formula & space group & case & method & remark & result \\
\hline
orthorhombic diantimony triselenide & #62 & substitutional boron on the antimony site (B_Sb), 4c Wyckoff site, 6 Se neighbors, mean distance 2.95 Å & DD-RSH-CAM & a further charge may be stable; a charge may not be stable & highest stable charge 0.00 e \\
alpha-aluminium trifluoride & #167 & zinc interstitial defect (Zn_i) & HSE & a further charge may be stable; a lower state may be missing; this method missed its lab check & highest stable charge 2 e; lowest stable charge 0.00 e \\
corundum-type gallium sesquioxide & - & substitutional bismuth on the gallium site (Bi_Ga) & HSE & a further charge may be stable & highest stable charge 2 e; lowest stable charge 0.00 e \\
2H-MoTe2 & P63/mmc & P on Te's site & HSE & a further charge may be stable; not checked against measurements & highest stable charge 0.00 e; lowest stable charge -1 e \\
anosovite-type tritantalum pentanitride & - & substitutional lanthanum on the tantalum site (La_Ta), 8f Wyckoff site, 6 N neighbours, mean distance 2.09 Å & DD-RSH-CAM & - & highest stable charge 4 e; lowest stable charge -2 e \\
InAl7N8 & Cm & La on In's site, an ordered alloy & r2SCAN with HSE06 band edges & - & highest stable charge 1 e; lowest stable charge 0.00 e \\
zinc-blende AlP & F-43m & O on P's site & HSE & this method missed its lab check & highest stable charge 1 e; lowest stable charge -1 e \\
rutile TiO2 & P42/mnm & Mo on Ti's site & r2SCAN with HSE06 band edges & - & highest stable charge 2 e; lowest stable charge -1 e \\
α-quartz GeO2 & P3121 & In on Ge's site & HSE & a further charge may be stable; not checked against measurements & highest stable charge 3 e; lowest stable charge -1 e \\
monoclinic HfO2 & P21/c & Al on Hf's site & HSE & not checked against measurements & highest stable charge 1 e; lowest stable charge -1 e \\
zinc-blende GeSi & #216 & carbon interstitial defect (C_i) & HSE & a lower state may be missing; this method missed its lab check & highest stable charge 1 e; lowest stable charge -1 e \\
cubic Sc2O3 & Ia-3 & B on Sc's site, on the 24d site with 6 O neighbours at a mean 2.12 Å & HSE & the carriers may be the host's own; a charge may not be stable & highest stable charge 4 e \\
substitutional Sn–Se vacancy complex, with Sn at the W site, in freestanding monolayer 2H-WSe2 & - & - & dielectric-dependent range-separated hybrid r2SCAN & - & highest stable charge 1 e; lowest stable charge -2 e \\
wurtzite gallium mononitride & #186 & substitutional germanium on the gallium site (Ge_Ga) & HSE & this method missed its lab check & highest stable charge 1 e; lowest stable charge 0.00 e \\
MgAl2O4 spinel & Fd-3m & interstitial Cu & DD-RSH-CAM & a lower state may be missing; a further charge may be stable; this method missed its lab check & highest stable charge 3 e; lowest stable charge -1 e \\
IGZO & #160 & substitutional silver on the zinc site (Ag_Zn) & DD-RSH-CAM & a further charge may be stable; this method missed its lab check & highest stable charge 1 e; lowest stable charge -1 e \\
zircon-type hafnium(IV) silicate & - & substitutional arsenic on the oxygen site (As_O) & HSE & a further charge may be stable; not checked against measurements & highest stable charge 5 e; lowest stable charge -1 e \\
alpha-trisilicon tetranitride & - & substitutional magnesium on the silicon site (Mg_Si), 6c Wyckoff site, 4 N neighbors, mean distance 1.73 Å & DD-RSH-CAM & a further charge may be stable & highest stable charge 0.00 e; lowest stable charge -2 e \\
α-germanium(II) telluride & #160 & substitutional zirconium on the germanium site (Zr_Ge) & HSE & a further charge may be stable; this method missed its lab check & highest stable charge 2 e; lowest stable charge 0.00 e \\
zinc-blende AlAs & F-43m & Ir on Al's site & HSE & a charge may not be stable & highest stable charge 2 e \\
CuAu-I GaAlAs2 & - & substitutional sulfur on the arsenic site (S_As), alloy with ordered site occupancies & HSE & this method missed its lab check & highest stable charge 1 e; lowest stable charge 0.00 e \\
zirconium(IV) oxide & #29 & hydrogen interstitial defect (H_i) & HSE & a lower state may be missing & highest stable charge 1 e; lowest stable charge -1 e \\
Nb on Hf's site in free-standing monolayer 1T-HfS2 & - & - & dielectric-dependent range-separated hybrid r2SCAN & - & highest stable charge 1 e; lowest stable charge -2 e \\
zinc-blende gallium(III) antimonide & #216 & substitutional carbon on the gallium site (C_Ga) & DD-RSH-CAM & a lower state may be missing; this method missed its lab check & highest stable charge 1 e \\